Computed values

compound, symmetry, case, method, remark, result
Cd4HfSiO8, P2/m, -, DFT-HSE06, -, formation energy -1.93 eV atom⁻¹
Ba2Ni3Sb2O2, I4/mmm, -, WC, doubtful, max. atomic spin moment m_s 0.629 μB
Cu4MnTe3Se, Cm, -, AM05, -, total magnetic moment per atom 0.34 μ_B/atom
CClN, Pmmn, P = 4.5 GPa, DFT (LDA), -, wavenumber of the lowest-lying optical phonon at the Brillouin zone centre (negative if imaginary) 114.9 cm^-1
CaAuAs, P-6m2, uniaxial strain ε = -1.2% along [1-100], DFT-PBEsol, -, electronic density of states near the Fermi level (within about 0.2 eV) 0.294 states/eV per atom; Fermi-surface average of v_F 4.596 10⁵ m/s; strain energy E_s 0.943 meV per atom; uniaxial stress σ (positive in tension) -1.221 GPa
Co4PdCu, P-6, uniaxial strain ε = -0.8% along [11-20], EAM (force field), -, atomic volume 11.9 Å³/atom
K3BSb2, C2/c, lattice parameters set to K3BAs2 values, rSCAN, -, directionally averaged hole effective mass (harmonic mean) 0.618 mₑ
Ba2PtF6, I4/mmm, -, MACE-MPA-0 (machine-learned potential), without LO-TO splitting, maximum zone-center phonon frequency (no LO-TO splitting) 501 cm^-1
carbon dioxide, Pnma, -, r²SCAN0, -, theoretical minimum direct band gap 9.564 eV
Ir5Al6, Immm, -, MACE-MPA-0 (machine-learned potential), -, atomic volume 14.5 Å³/atom
SnZrSe2Te2, Cm, under biaxial strain of -2.4% in the (100) plane, MS1, -, electronic density of states near the Fermi level (within about 0.2 eV) 0.242 states/eV per atom
CoNi4, I4/m, -, MACE-MPA-0 (machine-learned potential), -, wavenumber of the lowest-lying optical phonon at the Brillouin zone centre (negative if imaginary) 179.5 cm^-1